Computed values

When NbTiAs in #59 is calculated with r²SCAN, the ε′(633 nm) is 2.3 and the imaginary permittivity ε″ at 633 nm is 25. When NiY4Te2Se in #10 is calculated with r2SCAN+rVV10, the ε′(633 nm) is 6.5 and the imaginary permittivity ε″ at 633 nm is 6.6. When Pd4Cu3Sb in Pmma is calculated with r²SCAN, the ε′(633 nm) is -7.4 and the imaginary permittivity ε″ at 633 nm is 17. When AlFeTi in #63 is calculated with r²SCAN, the ε′(633 nm) is 2.9 and the imaginary permittivity ε″ at 633 nm is 19. We ran r²SCAN on Ti4C3P in #166 and found that its ε′(633 nm) is 7.5 and its imaginary permittivity ε″ at 633 nm is 18. We ran r²SCAN on InAg2Sr2 in #12 and found that its ε′(633 nm) is -8.7 and its imaginary permittivity ε″ at 633 nm is 12. When GaPdIrSc in #119 is calculated with r²SCAN, the ε′(633 nm) is -0.96 and the imaginary permittivity ε″ at 633 nm is 16. When Zr2Co2Al in P4/mbm is calculated with r²SCAN, the ε′(633 nm) is 1.9 and the imaginary permittivity ε″ at 633 nm is 26. We ran r²SCAN on Ga7IrCa2 in #115 and found that its ε′(633 nm) is 4.3 and its imaginary permittivity ε″ at 633 nm is 36. When Zn6PdNi in #123 is calculated with r²SCAN, the ε′(633 nm) is -2.4 and the imaginary permittivity ε″ at 633 nm is 11. We ran r²SCAN on Pd6WV in #187 and found that its ε′(633 nm) is 1.5 and its imaginary permittivity ε″ at 633 nm is 33. When SnPd2La in #194 is calculated with r²SCAN, the ε′(633 nm) is -0.67 and the imaginary permittivity ε″ at 633 nm is 8.5.